First-principles data

compound  method  result
TaC on Si(001)  DFT (r2SCAN)  interface energy per unit area 1.29 J/m²
Cr$_3$Si on an InGaAs$_2$ (001) substrate  DFT (r2SCAN)  interface energy per unit area 1.95 J/m²
Ag on a BeTe (110) substrate  DFT (r2SCAN)  interface energy per unit area 0.777 J/m²
Ca on an AlSb (110) substrate  DFT (r2SCAN)  interface energy per unit area -1.90 J/m²
ErSb on an InGaP$_2$ (110) substrate  DFT (r2SCAN)  interface energy per unit area 0.338 J/m²
Nb on a SiGe (001) substrate  DFT (r2SCAN)  interface energy per unit area -0.0594 J/m²
Pd$_2$Si on a ZnTe (110) substrate  DFT (r2SCAN)  interface energy per unit area 0.825 J/m²
Be on a BeTe (110) substrate  DFT (r2SCAN)  interface energy per unit area 2.00 J/m²
TiSi on a ZnS (001) substrate  DFT (r2SCAN)  interface energy per unit area 0.215 J/m²
Zn on a SiGe (001) substrate  DFT (r2SCAN)  interface energy per unit area 0.821 J/m²
Ag–Ir bimetal interface  DFT (r2SCAN)  interface energy 1.07 J/m²; separation work per unit interface area 2.36 J/m²
Ti on a ZnSe (001) substrate  DFT (r2SCAN)  interface energy per unit area -0.444 J/m²